Computed values

amorphous InGaZnO4 (cooled at 270 K/ps), O atom (bonded to 1 In, 1 Ga and 2 Zn at 1.88 to 2.45 Å), defect-free, quenched sample 1
functional: r2SCAN with semicore states
remark: such values missed their lab check; a learned potential made the glass
nuclear quadrupole coupling constant C_Q of ¹⁷O: 5.58 MHz